| compound | space group | system | method | cell length a [Å] | unit-cell edge length c [Å] | doped-site bond distance d_avg, averaged over the 5 nearest neighbours [Å] | relative variation of the volume per atom [%] |
|---|---|---|---|---|---|---|---|
| calcium iridium silicide CaIr2Si | I41/amd | point defect Al(Si), site fraction 1/8 | r²SCAN | 4.184 | 33.26 | 2.478 | 0.916 |